First-principles data

When Be incorporated on the Al sublattice adjacent to C incorporated on the N sublattice in wurtzite aluminium nitride (charge 0, C3v symmetry) is calculated with r2SCAN meta-GGA, the mean distance from Be to 3 N neighbours (for the defect's Be) is 1.720 Å, the mean distance from C to 3 Al neighbours (for the defect's C) is 1.932 Å and the net spin moment is 0 μB.